- near-interface V_Si decorated with H at the HfO$_{2}$–Si(001) interface, 3.1 Å below the upper HfO$_{2}$/Si(001) interface (interface 1), in the Si: HISS (remark: one site in one model; a metastable level in HSE06; the passivant doesn't stay bonded at the defect; includes a wider rearrangement of the stack; the defect moves or rebonds away from this site; its depth differs with its charge; the same calculation in HSE06 missed its lab check) transition level above valence band of Si (+1/0) 1.11 eV
- amorphous InGaZnO_x (In/Ga/Zn molar ratio 2/1/2), In atom (neighbours O at 2.02, 2.11, 2.14 and 2.23 Å; nearest metal Ga at 2.95 Å; 2.4 Å from the defect) at an O vacancy (charge +2; the missing O was bonded to 2 In and 1 Ga; nearest metals Ga at 2.0 Å, In at 2.4 Å, In at 2.4 Å, Zn at 3.1 Å and Ga at 3.3 Å): r2SCAN (remark: not checked against measurements; a learned potential made the glass; without the cell's charged background, about 0.2 eV higher per unit of positive charge; with the core hole its sign may differ) initial-state In 1s binding-energy shift (relative to its element's mean in the defect-free film) 1.06 eV, initial-state In 1s binding-energy shift (relative to the same atom without the defect) 0.71 eV
- monoclinic ZrO2 (space group P21/c), S on O's site, charge +3, spin 1/2, on the O site with 3 Zr at a mean 2.09 Å, about C1 symmetry, nucleus: Zr with 6 O at 2.03 to 2.30 Å and 1 S at 2.98 Å, 2.98 Å from the atom with the most spin: PBEsol on HSE06 geometries (remark: this charge is never the stable one; the isotropic part lacks core polarization) axial ⁹¹Zr hyperfine coupling b (A∥ = a + 2b) -3.73 MHz
- isolated Al atom on a suspended pristine 1T-PtSe$_{2}$ monolayer: RPBE on r2SCAN+rVV10 geometries (remark: the same calculation in r2SCAN+rVV10 missed its lab check; may not be converged; at its deepest site the atom has taken the place of one Pt, which it pushed off) binding energy (at its deepest site, against the free atom, positive if bound) 3.52 eV
- bixbyite In2O3 (space group Ia-3), Mo on In's site, charge +2, spin 1/2, on the In site with 6 O at a mean 2.19 Å, about C2 symmetry, nucleus: In with 6 O at 2.17 to 2.22 Å, 5.12 Å from the atom with the most spin: DD-PBE0 on HSE06 geometries (remark: the isotropic part lacks core polarization) isotropic ¹¹⁵In hyperfine coupling a 7.64 MHz, axial ¹¹⁵In hyperfine coupling b (A∥ = a + 2b) 0.24 MHz
- gallium zinc oxide (amorphous, 5 Ga per 1 Zn), O atom (bonded to 2 Ga; to 3 Ga without the defect; 2.70 Å from the defect) at an O vacancy (charge 0; the missing O was bonded to 3 Ga; nearest metals Ga at 1.5 Å, Ga at 1.8 Å, Ga at 2.4 Å, Zn at 3.2 Å and Ga at 3.5 Å): r2SCAN (remark: such values missed their lab check; a learned potential made the glass) quadrupole coupling C_Q of ¹⁷O 5.80 MHz, field-gradient asymmetry η 0.73
- rutile GeO2 (space group P42/mnm), C on O's site, charge -1, 1 unpaired electron, no free-carrier scattering, averaged over directions: r2SCAN + T-matrix and Boltzmann transport (remark: this method missed its lab check on dopants that give free carriers; the defect's scattering is probably a little low; leaves out scattering by the defect's spin or reorientation) lattice thermal conductivity at 300 K (1e17 defects/cm³) 53.5 W/(m K), lattice thermal conductivity at 300 K (1e18 defects/cm³) 53.5 W/(m K), lattice thermal conductivity at 300 K (1e19 defects/cm³) 53.0 W/(m K), lattice thermal conductivity at 300 K (1e20 defects/cm³) 48.9 W/(m K), lattice thermal conductivity at 300 K (1e21 defects/cm³) 33.3 W/(m K)
- a single Fe adatom at an A step (with a square microfacet) of Zn(0001): PBEsol (remark: the same calculation in r2SCAN+rVV10 missed its lab check on metal adatoms; the adatom is metastable, as it's lower once it enters or rearranges the surface) adsorption energy at the step's foot, from the free atom (negative if bound) -3.772 eV